Simulation summary

DFT-PBEsol gives the (010) face of orthorhombic Mn6PdRh5 [Cmmm] (19.1 Å film) a mean distance to the nearest neighbour of 2.566 Å, a distance between the film's outermost nuclei of 17.10 Å and a shortest distance between two atoms of 2.476 Å. r²SCAN+SOC gives orthorhombic Al3HfScZr [Imm2] (remark: doubtful: it includes the strain energy of another functional's geometry) a formation energy of -0.4 eV per atom.